[DFT (r2SCAN)] Li₂DyYS₄ (P2/m): nearest neighbours (Dy–S) = 2.73 Å, nearest neighbours (Li–S) = 2.73 Å, nearest neighbours (Y–S) = 2.73 Å
[r2SCAN+rVV10] ordered FrGa₀.₅Al₀.₅Se₂ (C2): nearest neighbours (Al–Se) = 2.40 Å, nearest neighbours (Ga–Se) = 2.41 Å, nearest neighbours (Fr–Se) = 3.80 Å
[DFT (r2SCAN)] SrMgRh₂Ge₂ (P4mm): nearest neighbours (Rh–Ge) = 2.46 Å, nearest neighbours (Mg–Rh) = 2.84 Å, nearest neighbours (Sr–Ge) = 3.20 Å
[DFT (r2SCAN)] Sr₆PdZn (P3̄1c): nearest neighbours (Sr–Pd) = 3.04 Å, nearest neighbours (Sr–Zn) = 3.19 Å
[DFT (r2SCAN)] Hf3ZrCo4 (R-3m): nearest neighbours (Hf–Co) = 2.73 Å, nearest neighbours (Zr–Co) = 2.76 Å
[DFT (r2SCAN)] KIO2F2 (Pca21): nearest neighbours (I–O) = 1.79 Å, nearest neighbours (I–F) = 2.01 Å, nearest neighbours (K–F) = 2.65 Å
[DFT (r2SCAN)] CaCu3Al2 (P6/mmm): nearest neighbours (Cu–Al) = 2.51 Å, nearest neighbours (Ca–Al) = 3.05 Å
[DFT (r2SCAN)] CuAu₁₄Ga (Amm2): nearest neighbours (Au–Ga) = 2.73 Å, nearest neighbours (Cu–Au) = 2.74 Å, nearest neighbours (Au–Au) = 2.84 Å